| formula | symmetry | case | functional | remark | result | observed |
|---|---|---|---|---|---|---|
| ordered In₁.₅Ga₀.₅O₃ | R3 | +1% biaxial strain parallel to (0001) | DFT-r2SCAN | - | energy relative to the unstrained cell 2.560 meV/atom; mean in-plane stress, positive in tension 3.608 GPa | - |
| Mg₂ZnO₃ | P3̄m1 | -1% biaxial strain parallel to (0001) | rigid-ion Morse (force field) | without LO-TO splitting | highest zone-center phonon frequency 725 cm-1 | - |
| orthorhombic tridymite (SiO2) | C2221 | - | PBE0 | - | calculated band gap 7.99 eV | SiO2 (phase not stated): band gap 9.0 eV (300 K) |
| IrCoAl2 | Fm-3m | - | DFT-r2SCAN | - | volume 12.5 Å³/atom | - |